Simulation summary

Within r²SCAN+rVV10, Sr3Bi2Se6 [R-3m] is found to have a magnetic moment per atom of 0.00 μB/atom.